Simulation summary

The recoil ejection of Ga from the surface of Cl-covered GaN(0001), θ = 0.75 per top Ga atom (kick along the outward normal to Ga, 3 Ga-N and 2 Ga-Cl bonds to the surface, 2.12 Å below the highest atom, 1.05 nm² cell at 0 K, one trajectory at 7.093 eV recoil) was studied in r2SCAN molecular dynamics (remark: may be off, as the trajectory didn't conserve energy well), where its angle of its flight from the normal (as the GaCl3 comes clear) equals 16 degrees, its kinetic energy of its lateral motion (as the GaCl3 comes clear) equals 0.03 eV, its kinetic energy of its rotation and vibration (as the GaCl3 comes clear) equals 1.03 eV, its kinetic energy of the slab (as the GaCl3 comes clear) equals 0.46 eV and its largest displacement in the slab (as the GaCl3 comes clear) equals 1.72 Å.
[MoO(OH)3(H2O)](aq) + H4SiO4 ⇌ [MoO(H3SiO4)(OH)2(H2O)2](aq) (ligand, in any protonation state: silicate) was studied in r2SCAN-D4/SMD//B3LYP-D4 with no outer waters (remark: not checked against measurements, and ωB97M-V/SMD's mean absolute error on binding constants is 9.3 log units), where its log10 of the equilibrium constant at 25 °C equals 0.2.